First-principles data

Calculations on the etch step (*O)3Si(OSi(CH3)3) + HF(g) + NH3(g) → (*O)2SiF(OSi(CH3)3) + *OH + NH3(g) (HF breaking the Si-O back bond, with NH3 as the proton's relay) on amorphous SiO$_{2}$ bearing 2.1 trimethylsiloxy groups and 2.1 OH groups per nm² (four-coordinate Si site, Si-O = 1.59/1.61/1.65/1.65 Å in the initial state, 1.61 Å bond dissociates, 1.45 nm² periodic cell) with HSE06-D3(BJ)//r2SCAN+rVV10 (remark: r2SCAN+rVV10 missed its lab check on barriers; one patch of a glass that a learned potential made; one site of one small amorphous model) yield a forward barrier from the adsorbed state of 0.96 eV, a transition-state energy minus the sum of the isolated reactant energies of -0.44 eV and an energy barrier for the back reaction from the adsorbed product complex of 0.27 eV.